Calculated properties

Crystal, Symmetry, System, Method, Computed band gap [eV]
PtSi2(001) slab, Pnnm, 12.5 Å film, HSE06 hybrid DFT, 0.00
Ti2VO4, Fdd2, "(100) surface, 4.7 Å film", PBEsol+DMFT, 0.00
Na2TiTeO6(11-20) slab, R-3, 10.8 Å film, HISS, 4.61
Ir2CoZn, -, "(100) slab, about 9 Å thick", HSE06 hybrid DFT, 0.00
La3Ni2Ge2(100) slab, Immm, 4.3 Å film, HSE06 hybrid DFT, 0.00
Sc2Se2Te, Cm, -, r2SCAN+rVV10, 0.66
Ta2WSn, Ama2, -, vdW-DF-cx, 0.00
TaPd(100) slab, P4/nmm, 8.2 Å film, r2SCAN meta-GGA, 0.00
Fe2CoPtNi2, P4mm, "(110) surface, 7.3 Å film", r2SCAN meta-GGA, 0.00
VMo2(001) slab, I4/mmm, 13.8 Å film, HSE06 hybrid DFT, 0.00
CdSn2O2Br2, C2/m, "two-dimensional crystal, 3 layers", HSE12s, 2.85
Zr3PtCu2Al3, P-62m, -, HSE06 hybrid DFT, 0.00
CdGePAs, Cc, -, HSE06 hybrid DFT, 1.06
SnWMoSeS5, Cm, -, SOGGA, 0.00
Ga2SeS, R3m, "two-dimensional crystal, 2 layers", rev-vdW-DF2, 1.60
Gd2SCl4, C2/c, "(001) surface, 10.3 Å film", HISS, 4.89
BaW2O6, P-31m, -, DFT (PBEsol), 0.00
LaAuGaAl2, Imm2, -, DFT-LDA, 0.00
MgYPd(10-10) slab, P-62m, 12.8 Å film, HSE06 hybrid DFT, 0.00
CrMoPt2Ni12, Cmmm, -, r2SCAN meta-GGA, 0.00
FrAgSnF6, P312, -, HSE06 hybrid DFT, 4.72
Ca2PdAu, Fm-3m, -, DFT-LDA, 0.00
LaRhGa4Ge2, P4/mmm, -, r2SCAN meta-GGA, 0.00
PbGe2Br6, C2/m, "two-dimensional crystal, 3 layers", HISS, 3.40